Calculated properties

Compound  System  Method  Remark  Result
Cl-covered Si0.5Ge0.5(100)(2×1) (two Cl per dimer, one on each atom)  one impact of a neutral 50 eV Ar atom, incident 75° off normal, on a line 1.96 Å from Cl 2.0 Å above the top and 1.78 Å from Cl 1.9 Å above the top, slab at 0 K, depth measured down from the highest host atom, negative above it  r2SCAN molecular dynamics  one trajectory, not a mean  depth of the projectile at t = 137.9 fs -5.18 angstrom
Si(100)(2×1)-H, one H per dimer atom, with F substituted for H at 3.4 nm⁻²  one impact of a neutral 25 eV Ar atom, perpendicular incidence, path 1.44 Å from F lying 1.5 Å above the top and 1.75 Å from Si lying at the top itself, slab temperature 0 K, depths referenced to the highest host atom, positive downward  r2SCAN molecular dynamics  one trajectory, not a mean  depth of the projectile at t = 1.2 fs -4.34 angstrom; depth of the projectile at t = 7.1 fs -3.69 angstrom; depth of the projectile at t = 13 fs -3.04 angstrom; depth of the projectile at t = 19 fs -2.41 angstrom; depth of the projectile at t = 25.4 fs -1.81 angstrom; depth of the projectile at t = 32.1 fs -1.20 angstrom
clean Mo(110)  one impact of a neutral 50 eV Ar atom, polar angle of incidence 75°, impact parameters of 1.83 Å and 1.43 Å with respect to two first-layer Mo atoms, surface temperature 0 K, depth counted downward from the top host atom  r2SCAN molecular dynamics  one trajectory, not a mean  depth of the projectile at t = 0.8 fs -4.18 angstrom; depth of the projectile at t = 5 fs -4.01 angstrom; depth of the projectile at t = 9.2 fs -3.85 angstrom; depth of the projectile at t = 13.4 fs -3.68 angstrom; depth of the projectile at t = 17.6 fs -3.52 angstrom; depth of the projectile at t = 21.8 fs -3.35 angstrom
β-phase Si3N4(0001), clean and reconstructed  one impact of a neutral 5 eV O atom, θ = 0°, aim point 0.1 Å from the topmost Si, impact parameter 0.10 Å to an Si 0.6 Å below the top and 1.66 Å to an N at the top, T = 0 K, depth positive below the host's top atom, negative above  r2SCAN molecular dynamics  one trajectory, not a mean  depth of the projectile at t = 54.3 fs -1.05 angstrom; depth of the projectile at t = 71.3 fs -0.81 angstrom; depth of the projectile at t = 102.8 fs -0.56 angstrom; depth of the projectile at t = 124.3 fs -0.63 angstrom; depth of the projectile at t = 186.3 fs -0.72 angstrom; depth of the projectile at t = 228.4 fs -0.78 angstrom
clean Ru(0001)  one impact of a neutral 25 eV H atom, incident at 90° to the surface plane, undeflected path 0.77 and 1.30 Å from Ru atoms at the top and 2.0 Å below it, respectively, target temperature 0 K, depth increasing inward from the highest host atom  r2SCAN molecular dynamics  one trajectory, not a mean; leaves out the loss to the electrons, which may be larger  depth of the projectile at t = 0.1 fs -2.71 angstrom; depth of the projectile at t = 1 fs -2.08 angstrom; depth of the projectile at t = 1.9 fs -1.45 angstrom; depth of the projectile at t = 2.8 fs -0.82 angstrom; depth of the projectile at t = 3.8 fs -0.25 angstrom; depth of the projectile at t = 4.8 fs 0.16 angstrom